Simulation summary

Compound & Symmetry & System & Theory & Remark & Computed E_g^dir [eV] \\
\hline
ScCuSnSe2Te & Cmcm & (010) surface, 13.4 Å film & r2SCAN+SOC & doubtful: the gap is so narrow that the bands may be crossed or inverted & 0.234 \\